First-principles data

With r²SCAN+U, we obtain for La8CoMn7O24 (space group #221) an electrons per atom (filled shells, La 5d) of 1.1, a band centre from the Fermi level (filled shells, La 5d) of -4.96 eV, an electrons per atom (filled shells, La 4f) of 0.2, a band centre from the Fermi level (filled shells, La 4f) of -3.95 eV, an electrons per atom (filled shells, Co 3d) of 7.3 and a band centre from the Fermi level (filled shells, Co 3d) of -2.86 eV. With r²SCAN+rVV10, we obtain for Mg8PbBi6 (space group #148) an electrons per atom (filled shells, Pb 6s) of 1.9, a band centre from the valence band top (filled shells, Pb 6s) of -8.00 eV, an electrons per atom (filled shells, Pb 6p) of 2.0, an electrons per atom (filled shells, Bi 6s) of 1.8, a band centre from the valence band top (filled shells, Bi 6s) of -10.83 eV and an electrons per atom (filled shells, Bi 6p) of 4.7. With r2SCAN, we obtain for Sc11Ir4In9 (space group #65) an electrons per atom (filled shells, Sc 3d) of 1.8, a band centre from the Fermi level (filled shells, Sc 3d) of -1.92 eV, an electrons per atom (filled shells, Ir 5d) of 8.1, a band centre from the Fermi level (filled shells, Ir 5d) of -2.70 eV, an electrons per atom (filled shells, In 5s) of 1.2 and a band centre from the Fermi level (filled shells, In 5s) of -5.98 eV. Calculations on GdAu2Si2 (space group #139) with r2SCAN yield an electrons per atom (filled shells, Si 3p) of 3.1 and a band centre from the Fermi level (filled shells, Si 3p) of -4.30 eV. Calculations on Tutton salt Cs2Mn(SO4)2·6H2O with r²SCAN+U yield an electrons per atom (filled shells, Cs 5p) of 6.0, a band centre from the valence band top (filled shells, Cs 5p) of -7.02 eV, an electrons per atom (filled shells, Mn 3d) of 5.2, a band centre from the valence band top (filled shells, Mn 3d) of -1.86 eV, an electrons per atom (filled shells, H 1s) of 0.4 and a band centre from the valence band top (filled shells, H 1s) of -8.17 eV. With r2SCAN, we obtain for LaGaSi (space group P3m1) an electrons per atom (filled shells, La 5d) of 2.2, a band centre from the Fermi level (filled shells, La 5d) of -2.38 eV, an electrons per atom (filled shells, La 4f) of 0.1, a band centre from the Fermi level (filled shells, La 4f) of -1.98 eV, an electrons per atom (filled shells, Ga 4s) of 1.0 and a band centre from the Fermi level (filled shells, Ga 4s) of -7.68 eV. Calculations on Ni3Cu2Al (space group #164) with r2SCAN yield an electrons per atom (filled shells, Ni 3d) of 8.9, a band centre from the Fermi level (filled shells, Ni 3d) of -1.81 eV, an electrons per atom (filled shells, Cu 3d) of 9.8, a band centre from the Fermi level (filled shells, Cu 3d) of -3.08 eV, an electrons per atom (filled shells, Al 3p) of 2.5 and a band centre from the Fermi level (filled shells, Al 3p) of -4.31 eV. With r²SCAN+rVV10, we obtain for Pd2TiTe3 (space group #11) an electrons per atom (filled shells, Pd 4d) of 9.3, a band centre from the Fermi level (filled shells, Pd 4d) of -3.17 eV, an electrons per atom (filled shells, Ti 3d) of 2.8, a band centre from the Fermi level (filled shells, Ti 3d) of -1.78 eV, an electrons per atom (filled shells, Te 5s) of 1.8 and a band centre from the Fermi level (filled shells, Te 5s) of -11.35 eV. Calculations on LaMgIrSi2 (space group #119) with r2SCAN yield an electrons per atom (filled shells, Si 3p) of 3.2 and a band centre from the Fermi level (filled shells, Si 3p) of -3.05 eV. With r2SCAN, we obtain for CsAg2GaF6 (space group #148) an electrons per atom (filled shells, Ga 4p) of 0.6, a band centre from the valence band top (filled shells, Ga 4p) of -4.65 eV, an electrons per atom (filled shells, F 2p) of 5.7 and a band centre from the valence band top (filled shells, F 2p) of -3.29 eV. Calculations on Sr2GaSnTe5 (space group #36) with r²SCAN+rVV10 yield an electrons per atom (filled shells, Ga 4s) of 1.2, a band centre from the Fermi level (filled shells, Ga 4s) of -7.03 eV, an electrons per atom (filled shells, Ga 4p) of 1.9, an electrons per atom (filled shells, Sn 5s) of 1.7, a band centre from the Fermi level (filled shells, Sn 5s) of -6.44 eV and an electrons per atom (filled shells, Sn 5p) of 2.1. With r²SCAN+rVV10, we obtain for HgZnTe2 (space group #160) an electrons per atom (filled shells, Hg 5d) of 10, a band centre from the valence band top (filled shells, Hg 5d) of -7.10 eV, an electrons per atom (filled shells, Zn 3d) of 10, a band centre from the valence band top (filled shells, Zn 3d) of -7.29 eV, an electrons per atom (filled shells, Te 5s) of 1.9 and a band centre from the valence band top (filled shells, Te 5s) of -11.45 eV. Calculations on DyCoIn5 (space group #123) with r2SCAN yield an electrons per atom (filled shells, Dy 5d) of 2.5, a band centre from the Fermi level (filled shells, Dy 5d) of -2.50 eV, an electrons per atom (filled shells, Co 3d) of 8.0, a band centre from the Fermi level (filled shells, Co 3d) of -1.36 eV, an electrons per atom (filled shells, In 5s) of 1.1 and a band centre from the Fermi level (filled shells, In 5s) of -5.90 eV. With r2SCAN, we obtain for LaMgNi2 (space group #194) an electrons per atom (filled shells, La 5d) of 2.6, a band centre from the Fermi level (filled shells, La 5d) of -2.06 eV, an electrons per atom (filled shells, La 4f) of 0.2, a band centre from the Fermi level (filled shells, La 4f) of -1.51 eV, an electrons per atom (filled shells, Ni 3d) of 9.0 and a band centre from the Fermi level (filled shells, Ni 3d) of -1.56 eV. Calculations on Ba6AgIn2N (space group #14) with r2SCAN yield an electrons per atom (filled shells, Ba 5p) of 6.0, a band centre from the Fermi level (filled shells, Ba 5p) of -14.16 eV, an electrons per atom (filled shells, Ag 4d) of 9.9, a band centre from the Fermi level (filled shells, Ag 4d) of -5.25 eV, an electrons per atom (filled shells, In 5s) of 1.7 and a band centre from the Fermi level (filled shells, In 5s) of -4.82 eV. Calculations on TiV2Cr (space group #123) with r2SCAN yield an electrons per atom (filled shells, Ti 3d) of 3.0, a band centre from the Fermi level (filled shells, Ti 3d) of -1.27 eV, an electrons per atom (filled shells, V 3d) of 3.9, a band centre from the Fermi level (filled shells, V 3d) of -1.42 eV, an electrons per atom (filled shells, Cr 3d) of 5.2 and a band centre from the Fermi level (filled shells, Cr 3d) of -1.66 eV. With r2SCAN, we obtain for Ag3BiF6 (space group #14) an electrons per atom (filled shells, F 2p) of 5.7 and a band centre from the valence band top (filled shells, F 2p) of -4.20 eV. With r2SCAN, we obtain for CeCuNpS4 (space group #11) an electrons per atom (filled shells, Np 5f) of 4.2, a band centre from the Fermi level (filled shells, Np 5f) of -0.63 eV, an electrons per atom (filled shells, S 3p) of 4.6 and a band centre from the Fermi level (filled shells, S 3p) of -3.55 eV. Calculations on KPbMgCl6 (space group #163) with r²SCAN+rVV10 yield an electrons per atom (filled shells, K 3p) of 6.0, a band centre from the valence band top (filled shells, K 3p) of -11.99 eV, an electrons per atom (filled shells, Pb 6s) of 1.7, a band centre from the valence band top (filled shells, Pb 6s) of -6.72 eV, an electrons per atom (filled shells, Pb 6p) of 1.4 and an electrons per atom (filled shells, Cl 3p) of 5.6. Calculations on La4CoPt (space group #15) with r2SCAN yield an electrons per atom (filled shells, La 5d) of 2.2, a band centre from the Fermi level (filled shells, La 5d) of -1.66 eV, an electrons per atom (filled shells, La 4f) of 0.2, a band centre from the Fermi level (filled shells, La 4f) of -1.70 eV, an electrons per atom (filled shells, Co 3d) of 7.9 and a band centre from the Fermi level (filled shells, Co 3d) of -1.84 eV. Calculations on arsenopyrite-type RuSbTe with r2SCAN yield an electrons per atom (filled shells, Te 5s) of 1.7, a band centre from the valence band top (filled shells, Te 5s) of -11.95 eV, an electrons per atom (filled shells, Te 5p) of 4.0 and a band centre from the valence band top (filled shells, Te 5p) of -3.81 eV. With r²SCAN+rVV10, we obtain for Cs6Ho21S34Cl (space group #12) an electrons per atom (filled shells, Cs 5p) of 6.0, a band centre from the valence band top (filled shells, Cs 5p) of -7.37 eV, an electrons per atom (filled shells, Ho 5d) of 1.8, an electrons per atom (filled shells, S 3p) of 4.8, a band centre from the valence band top (filled shells, S 3p) of -1.75 eV and an electrons per atom (filled shells, Cl 3p) of 5.8. With r²SCAN+rVV10, we obtain for Ba2La3Se6 (space group C2/m) an electrons per atom (filled shells, Ba 5p) of 6.0, a band centre from the Fermi level (filled shells, Ba 5p) of -14.48 eV, an electrons per atom (filled shells, La 5d) of 1.9, an electrons per atom (filled shells, La 4f) of 0.2, a band centre from the Fermi level (filled shells, La 4f) of -3.22 eV and an electrons per atom (filled shells, Se 4p) of 4.9. With r2SCAN, we obtain for Sc2PtZn3 (space group #69) an electrons per atom (filled shells, Sc 3d) of 2.1, a band centre from the Fermi level (filled shells, Sc 3d) of -1.97 eV, an electrons per atom (filled shells, Pt 5d) of 9.1, a band centre from the Fermi level (filled shells, Pt 5d) of -3.38 eV, an electrons per atom (filled shells, Zn 3d) of 9.9 and a band centre from the Fermi level (filled shells, Zn 3d) of -7.33 eV. With r2SCAN, we obtain for Ce8CoS17 (space group #12) an electrons per atom (filled shells, Ce 5d) of 2.1, an electrons per atom (filled shells, Ce 4f) of 1.0, a band centre from the valence band top (filled shells, Ce 4f) of -1.45 eV, an electrons per atom (filled shells, Co 3d) of 7.6, a band centre from the valence band top (filled shells, Co 3d) of -2.06 eV and an electrons per atom (filled shells, S 3p) of 4.4. Calculations on Zr4VFe5 (space group #123) with r2SCAN yield an electrons per atom (filled shells, Zr 4d) of 3.2, a band centre from the Fermi level (filled shells, Zr 4d) of -2.09 eV, an electrons per atom (filled shells, V 3d) of 3.9, a band centre from the Fermi level (filled shells, V 3d) of -2.11 eV, an electrons per atom (filled shells, Fe 3d) of 6.8 and a band centre from the Fermi level (filled shells, Fe 3d) of -2.03 eV. Calculations on Ti6FeRu5 (space group #71) with r2SCAN yield an electrons per atom (filled shells, Ti 3d) of 2.8, a band centre from the Fermi level (filled shells, Ti 3d) of -2.72 eV, an electrons per atom (filled shells, Fe 3d) of 7.0, a band centre from the Fermi level (filled shells, Fe 3d) of -1.92 eV, an electrons per atom (filled shells, Ru 4d) of 7.4 and a band centre from the Fermi level (filled shells, Ru 4d) of -3.11 eV. With r²SCAN+rVV10, we obtain for NaTlGa2Cl8 (space group #148) an electrons per atom (filled shells, Tl 6s) of 2.0, a band centre from the valence band top (filled shells, Tl 6s) of -2.35 eV, an electrons per atom (filled shells, Tl 6p) of 0.6, an electrons per atom (filled shells, Ga 4s) of 0.8, a band centre from the valence band top (filled shells, Ga 4s) of -7.40 eV and an electrons per atom (filled shells, Ga 4p) of 1.5. Calculations on EuAu2Cl8 (space group #97) with r²SCAN+rVV10 yield an electrons per atom (filled shells, Eu 5d) of 1.4, an electrons per atom (filled shells, Eu 4f) of 6.6, a band centre from the Fermi level (filled shells, Eu 4f) of -0.35 eV, an electrons per atom (filled shells, Au 5d) of 9.1, a band centre from the Fermi level (filled shells, Au 5d) of -4.81 eV and an electrons per atom (filled shells, Cl 3p) of 5.4. With r2SCAN, we obtain for SrGaF5 (space group #87) an electrons per atom (filled shells, Ga 4s) of 0.4, a band centre from the valence band top (filled shells, Ga 4s) of -5.09 eV, an electrons per atom (filled shells, Ga 4p) of 0.5, a band centre from the valence band top (filled shells, Ga 4p) of -2.98 eV, an electrons per atom (filled shells, F 2p) of 5.7 and a band centre from the valence band top (filled shells, F 2p) of -1.46 eV. With r2SCAN, we obtain for AcSbF8 (space group #11) an electrons per atom (filled shells, Ac 6d) of 0.8, a band centre from the valence band top (filled shells, Ac 6d) of -2.00 eV, an electrons per atom (filled shells, Ac 5f) of 0.4, a band centre from the valence band top (filled shells, Ac 5f) of -1.44 eV, an electrons per atom (filled shells, Sb 5s) of 0.6 and a band centre from the valence band top (filled shells, Sb 5s) of -7.89 eV. With r²SCAN+rVV10, we obtain for La4IrTeSe2 (space group P2/m) an electrons per atom (filled shells, La 5d) of 2.1, a band centre from the Fermi level (filled shells, La 5d) of -2.83 eV, an electrons per atom (filled shells, La 4f) of 0.2, a band centre from the Fermi level (filled shells, La 4f) of -2.40 eV, an electrons per atom (filled shells, Ir 5d) of 8.0 and a band centre from the Fermi level (filled shells, Ir 5d) of -2.47 eV.